Calculated properties

wurtzite ZnO(10$\bar{1}$0) fluorinated to 11.9 F/nm², surface Zn atom (bonded to O and 2 F, and to Cl of the adsorbate; 1.3 Å below the adsorbate-free surface's top heavy atom) beside reacted SiCl4 (split into Cl3Si (on O) and Cl (on Zn)), θ = 0.75 nm⁻² by PBEsol ΔSCF on r2SCAN+rVV10 geometries (remark: its lab check passed, but had no case like this; the surface is metastable, as it has a lower form; its calibration, in a metal, may not carry over; other products may be lower) → core-level Zn 2p3/2 binding energy (from the vacuum level of the adsorbate-free surface, calibrated to one measured line) 1028.37 eV
aluminum nitride, (Be$_\text{Al}$–Y$_\text{Al}$) defect complex, q = 0, S = 1/2, approximately C1 symmetry by r2SCAN on HSE06 geometries → net spin on all the Al atoms 0.01 electrons, net spin on all the Be atoms -0.01 electrons, net spin on all the N atoms 0.94 electrons, net spin on all the Y atoms 0.05 electrons
rearranged amorphous Al$_2$O$_3$ with F, one impact of a neutral 35 eV Ar atom, θ = 0°, impact point 0.1 Å from the uppermost Al atom, impact parameter 0.84 Å to an F at +1.3 Å and 0.10 Å to an Al at 0 Å relative to the top, T$_s$ = 0 K, depth positive below the highest host atom, negative above by r2SCAN molecular dynamics (remark: one trajectory, not a mean; a learned potential made the glass) → depth of the projectile (at 1 fs) -4.44 Å, depth of the projectile (at 6 fs) -3.79 Å, depth of the projectile (at 11 fs) -3.15 Å, depth of the projectile (at 16.1 fs) -2.53 Å, depth of the projectile (at 18.2 fs) -2.31 Å, depth of the projectile (at 22.9 fs) -1.89 Å
amorphous phase of Al$_2$SiO$_5$, one Ne atom, at the minimum-energy site of one simulation cell, centre 2.62 Å from the closest atom of the guest-free glass, closest contact Ne···O = 2.66 Å by r2SCAN on r2SCAN+rVV10 geometries (remark: not checked against measurements; a learned potential made the glass) → solution energy (from the free gas, negative if bound) 0.01 eV
cubic indium oxide, Os$_\text{In}$, In site type: 6 × O at mean 2.19 Å, spin polarization 2 μB at q = +3 and 3 μB at q = +2, metastable minimum used for q = +2 by r2SCAN + one-dimensional multiphonon theory with HSE06 coupling (remark: from an extrapolated curve; other routes probably dominate; such values missed their lab check badly, and real capture can be far faster) → direct multiphonon capture cross-section at 300 K (electron capture at charge +3) 3.8e-18 cm²
α-cristobalite SiO$_2$(101) with 4.9 Q³ silanols/nm², C atom (in C8H17CoN2; bonded to 2 N and C) of the adsorbed product of the step O-H* + Co(iPr-amd)2 → O-Co(iPr-amd)* + HiPr-amd (iPr-amd = N,N'-diisopropylacetamidinato), θ = 0.61 nm⁻² by r2SCAN ΔSCF on r2SCAN+rVV10 geometries (remark: its lab check passed, but had no case like this; the product may have lower forms; less sure, as electrons probably drifted into a level that the hole pulls down) → core-level C 1s binding energy (from the vacuum level of the adsorbate-free surface, calibrated to one measured line) 291.97 eV
adsorbate-free GaN(10$\bar{1}$0), ordered monolayer of the amine C6H7N (R-NH2 → RNH2*, R = phenyl), 2.43 molecules/nm², 2 per cell by rev-vdW-DF2 (remark: this kind of calculation missed its lab check; such tilts were far too large; protons moved, so the layer isn't quite the equation's product) → mean tilt of the tails from the surface normal 65.5 degrees
hexagonal La2O3 (P-3m1), Y on La's site next to interstitial O, in its lowest form at each charge by r2SCAN meta-GGA (remark: not checked against measurements) → lowest principal value of the elastic dipole (positive if it expands the crystal) (charge +2, Fermi level at the valence band top) 9.7 eV, middle principal value of the elastic dipole (positive if it expands the crystal) (charge +2, Fermi level at the valence band top) 11.9 eV, highest principal value of the elastic dipole (positive if it expands the crystal) (charge +2, Fermi level at the valence band top) 12.5 eV
zinc-blende GaAs (F-43m), Si on As's site next to a vacancy of As, net spin 1 μB at charge +1 and 0 μB at charge 0 by HISS (remark: one charge is never the lowest (negative U); other motions may carry the capture; one vibration describes it poorly; from an extrapolated curve; such barriers missed their lab check, and real ones can be far lower) → Marcus capture barrier (electron capture at charge +1) 0.10 eV
substitutional Pd on the Ti site in amorphous Ti$_{38}$B$_{25}$N$_{37}$, averaged over sites by r2SCAN meta-GGA (remark: not checked against measurements; a learned potential made the glass) → substitution energy (against bulk Pd and bulk Ti) 2.82 eV
Cu(111) (clean surface), F atom (bonded to P; one of 3 alike) of intact adsorbed PF3, θ = 1.14 nm⁻² by r2SCAN on r2SCAN+rVV10 geometries → Bader charge of F (ground state) -0.81 e, Bader charge of F (with the core hole, counting its charge) -0.06 e, adsorbate's gain of Bader electrons with the core hole (which overstates the charge transfer) 0.60
RuH$_2$(PF$_3$)$_4$(a) → RuH$_2$(PF$_3$)$_3$(a) + PF$_3$(a), RuAl(110), Al/Ru termination by r2SCAN+rVV10//rev-vdW-DF2 (remark: the same calculation in rev-vdW-DF2 missed its lab check; only an estimate, as no saddle converged; the slab's lower magnetic state isn't used) → energy of the transition state relative to the gas-phase reactant -1.19 eV
Bi_n (n = 5) on O-precovered W(110) (½ ML O in threefold hollows, 2×1 periodicity), lowest-energy structure found, unreacted with the surface by r2SCAN+rVV10 (remark: this method missed its lab check; a larger cell may hold a lower, longer shape; the flat form isn't level) → energy to detach one atom as an isolated adatom -0.08 eV
bare Pt(111), ordered monolayer of the sulfonic acid C10H5F17O3S (R-SO3H → RSO3* + ½ H2, R = 1H,1H,2H,2H-perfluorodecyl), 3.75 molecules per nm², 1 per cell by r2SCAN+rVV10 on rev-vdW-DF2 geometries (remark: not checked against measurements) → work function of the uncoated surface 5.84 eV
amorphous oxide of In and Ga in the atomic ratio 3:1, O atom (of a hydroxyl; neighbours In at 2.25 Å (which has 5 O), In at 2.28 Å (6 O), In at 2.36 Å (7 O); H at 1.013 Å; 1.01 Å from the defect) at interstitial H (charge -1; as a hydroxyl; nearest metals In at 2.5 Å, In at 2.5 Å, In at 2.6 Å, In at 2.8 Å and In at 3.2 Å) by LAK on r2SCAN geometries (remark: such values missed their lab check; a learned potential made the glass; metals trap two of the electrons, and in HSE06 such forms are almost never as stable as charge +1; includes a lasting rearrangement of the glass; the sign means little, as η is near 1) → quadrupole coupling C_Q of ¹⁷O -4.00 MHz, field-gradient asymmetry η 0.75
beta-gallium oxide, (Ti$_\text{Ga}$–Zn$_\text{Ga}$) defect complex, charge +1, spin 1/2, on the Ga site with 4 O at a mean 1.84 Å and the Ga site with 6 O at a mean 2.00 Å, about C1 symmetry, nucleus: Ga with 6 O at 1.93 to 2.07 Å, 2.04 Å from the atom with the most spin by PBEsol on HSE06 geometries (remark: the isotropic part lacks core polarization) → isotropic ⁶⁹Ga hyperfine coupling a -42.3 MHz, axial ⁶⁹Ga hyperfine coupling b (A∥ = a + 2b) -0.18 MHz
3C-SiC (F-43m) with Be on 1.56% of the Si sites (7.6×10²⁰ cm⁻³), periodic array of neutral dopants, at the undoped r2SCAN lattice, site symmetry 3m, no spin-orbit coupling by LAK on r2SCAN geometries (remark: not checked against measurements; another form is close in energy, and other methods may prefer it; one dopant per cell can't show mixed charge states) → number of free holes per dopant 1
Ir(111) (clean), band of the rock of CH3 bonded to Ga (the 2nd highest in wavenumber of 3 such; 2 modes per cell) at the reacting site after the step GaMe3 → GaMe2* + Me*, 1.0 nm² surface cell by r2SCAN+rVV10 (remark: such values missed their lab check in r2SCAN+rVV10; the product may have lower forms) → harmonic wavenumber of the band's lowest mode 676 cm-1, harmonic wavenumber of the band's highest mode 707 cm-1
pristine Si(100) in the p(2×2) buckled-dimer reconstruction after an uptake of 1.7 HCl nm⁻², recoil ejection of H from the surface, primary knock-on atom H, 0.51 Å deeper than the outermost atom, 1 H–Si bond to the slab, directed along the normal toward vacuum, 1.18 nm² cell, 0 K by r2SCAN+rVV10 on r2SCAN geometries (remark: the same calculation in r2SCAN missed its lab check on differences between elements' cohesive energies) → frozen-atom removal energy (to take neutral H far away with every atom frozen) 3.52 eV
gold (Fm$\bar{3}$m, #225), substitutional Ni on the Au site at the 1/2⟨110⟩ 60° dislocation, Burgers vector b = 1/2⟨110⟩, ξ = ⟨110⟩, glide on (111), linear defect density of 1 per 8.7 Å by DFT (PBEsol) → distance from Ni to its nearest atom (at the core) 2.66 Å, Löwdin charge of Ni (at the core) 0.16 e, distance of its best site from the core's centre 3.5 Å, excess Voronoi volume of its best site in the clean core -1.3 %
amorphous oxide of In and Zn in the atomic ratio 1:5, Zn atom (bonded to 4 O at 1.99 to 2.09 Å) (the lower in coupling of 2 such), pristine, quenched model 6 by r2SCAN with semicore states (remark: such values missed their lab check; a learned potential made the glass) → quadrupole coupling C_Q of ⁶⁷Zn -21.1 MHz
anatase titanium dioxide, (Al$_\text{Ti}$–F$_\text{O}$) defect complex, charge +1, spin 1/2, about C1 symmetry, nucleus: Ti with 6 O at 1.84 to 2.07 Å, 2.07 Å from the atom with the most spin by HSE06 hybrid DFT (remark: a lower, rearranged state exists) → isotropic ⁴⁷Ti hyperfine coupling a 3.32 MHz, axial ⁴⁷Ti hyperfine coupling b (A∥ = a + 2b) -0.21 MHz, quadrupole coupling eQVzz/h of ⁴⁷Ti 19.0 MHz, field-gradient asymmetry η 0.13, net spin on the atom (in its Voronoi cell) -0.024 electrons, net s spin on the atom (in its PAW sphere) -0.001 electrons
amorphous HfO2 on monolayer MoS2, Cl on S's site with added H (charge 0; spin moment 2 μB; 0.5 Å into the monolayer MoS2 from the interface; nearest its centre are Cl at 1.3 Å, H at 1.3 Å and O at 1.9 Å) in a stack by PBEsol on HSE06+D3(BJ) geometries (remark: atoms' shifts narrowly missed their lab check; one small model of the interface) → initial-state Mo 3d binding-energy shift caused by the defect (one atom 3.3 Å from the defect's centre) -0.59 eV, initial-state S 2p binding-energy shift caused by the defect (one atom 3.3 Å from the defect's centre) -0.13 eV, initial-state S 2p binding-energy shift caused by the defect (one atom 3.8 Å from the defect's centre) -0.28 eV, initial-state Hf 4f binding-energy shift caused by the defect (one atom 4.0 Å from the defect's centre) 0.39 eV, initial-state Mo 3d binding-energy shift caused by the defect (one atom 4.0 Å from the defect's centre) -0.58 eV, initial-state O 1s binding-energy shift caused by the defect (one atom 4.1 Å from the defect's centre) 0.15 eV
Ga$_3$AlP$_4$ (P$\bar{4}$3m, #215), Au$_\text{Ga}$, atomically ordered alloy by HSE06 hybrid DFT → zero phonon line (hole capture at charge -2) 1.19 eV, relaxation energy (hole capture at charge -2) 0.19 eV, mean phonon energy (hole capture at charge -2) 31 meV, lower bound on the Huang Rhys factor (hole capture at charge -2) 6.3, classical barrier to nonradiative capture (hole capture at charge -2) 1.28 eV, emission peak if radiative (hole capture at charge -2) 1.00 eV
beta-silicon nitride, (C$_\text{N}$–V$_\text{N}$) defect complex, on N bonded to 3 Si at 1.73 Å on average and N bonded to 3 Si at 1.74 Å on average, magnetization 0 μB per cell at charge +2 and 1 μB per cell at charge +1, not the lowest-energy form at charge +1 by DD-r2SCAN (remark: one charge is never the lowest (negative U); such values missed their lab check) → vertical emission energy if radiative (electron capture at charge +2) 2.88 eV, vertical photoionization energy (electron release from charge +1) 6.70 eV, vertical emission energy if radiative (hole capture at charge +1) 0.25 eV, vertical photoionization energy (hole release from charge +2) 4.07 eV
HN(CH$_3$)$_2$* → N(CH$_3$)$_2$* + H* on the Mo/Si-terminated (110) surface of tetragonal MoSi$_2$ by harmonic transition-state theory on rev-vdW-DF2 (remark: this method missed its lab check on barriers) → log10 of the forward rate constant in s⁻¹ (200 °C) 1.7, log10 of the forward rate constant in s⁻¹ (300 °C) 3.8, log10 of the forward rate constant in s⁻¹ (400 °C) 5.3, log10 of the backward rate constant in s⁻¹ (300 °C, per site at unit coverages) 3.5, log10 of the reaction probability per collision from the gas (300 °C) -2.0
bare Ni(111), ordered monolayer of the carboxylic acid C12H24O3 (R-COOH → RCOO* + ½ H2, R = 11-hydroxyundecyl), 4.81 molecules per nm², 1 per cell by optB88-vdW on rev-vdW-DF2 geometries (remark: this kind of calculation missed its lab check; such changes were mostly too negative; noisy by about 0.05 eV) → change in work function on coating -2.16 eV
amorphous oxide of In and Zn in the atomic ratio 1:2, In atom (bonded to 5 O; 3.85 Å from the defect) at an O vacancy (charge 0; the missing O was bonded to 2 In and 1 Zn; nearest metals Zn at 1.6 Å, In at 1.7 Å, In at 1.8 Å, In at 3.3 Å and Zn at 3.6 Å) by HSE06 on r2SCAN geometries (remark: such values missed their lab check, which had only other elements; a learned potential made the glass) → quadrupole coupling C_Q of ¹¹⁵In 210 MHz
elementary step SiFI* → SiI* + F* at the Si/Ti-terminated (0001) surface of Ti$_5$Si$_3$ by harmonic transition-state theory on optB88-vdW//rev-vdW-DF2 (remark: the same calculation in rev-vdW-DF2 missed its lab check on barriers; the program warned about an electronic state; the barrier may be too low, as DFT didn't follow the whole path) → log10 of the forward rate constant in s⁻¹ (200 °C) 9.9, log10 of the forward rate constant in s⁻¹ (300 °C) 10.4, log10 of the forward rate constant in s⁻¹ (400 °C) 10.8, log10 of the backward rate constant in s⁻¹ (300 °C, per site at unit coverages) 3.9
the aqueous cleavage of the Si-O bond of Si(OH)3-OSiH3 (a cluster model of SiO2) by OH⁻, 6 further explicit waters, etchant at 1 mol/L, associative path by LC-ωPBE-D3(BJ)/SMD//B3LYP-D4 (remark: this method missed its lab check) → Gibbs energy of the reactant complex relative to the separated reactants (25 °C) -16.9 kJ/mol, Gibbs energy of the first transition state relative to the separated reactants (Si-O forms and H transfer, 25 °C) 43.2 kJ/mol, Gibbs energy of the intermediate relative to the separated reactants (adduct, 25 °C) 7.1 kJ/mol, Gibbs energy of the second transition state relative to the separated reactants (Si-O breaks, 25 °C) 31.5 kJ/mol, Gibbs energy of the product complex relative to the separated reactants (25 °C) -13.8 kJ/mol
adsorbate-free rutile-type SnO$_2$(110), ordered monolayer of the sulfonic acid C10H5F17O3S (R-SO3H → RSO3* + H*, R = 1H,1H,2H,2H-perfluorodecyl, H* on a surface anion), 3.11 molecules/nm², 2 per cell by optB88-vdW on rev-vdW-DF2 geometries (remark: not checked against measurements; sensitive to the slab's thickness) → reaction energy per molecule (from the uncoated surface and the gas, negative if favourable) -3.72 eV
a-HfO$_2$ functionalized with OH at 6.7 groups/nm², surface Hf atom (bonded to 6 O, and to O of the adsorbate; 1.5 Å below the adsorbate-free surface's top heavy atom) beside intact adsorbed HCHO, θ = 0.84 nm⁻² by PBEsol ΔSCF on r2SCAN+rVV10 geometries (remark: its lab check passed, but had no case like this; one small patch, and a learned potential made the glass; its calibration, in a metal, may not carry over; at best metastable, as a reacted form is lower; a bond of the surface opens; less sure for a transition metal in a compound) → core-level Hf 4f7/2 binding energy (from the vacuum level of the adsorbate-free surface, calibrated to one measured line) 21.00 eV